First-principles data

* ZrTa2C3 in #71: r2SCAN meta-GGA states at the Fermi level per eV per atom of its element (Zr 4d) 0.31, states at the Fermi level per eV per atom of its element (Ta 5d) 0.41, states at the Fermi level per eV per atom of its element (C 2p) 0.15
* TiNi (nitinol) in #62: r2SCAN meta-GGA electrons per atom (filled shells, Ti 3d) 3.0, band centre from the Fermi level (filled shells, Ti 3d) -2.15 eV, electrons per atom (filled shells, Ni 3d) 8.8, band centre from the Fermi level (filled shells, Ni 3d) -2.65 eV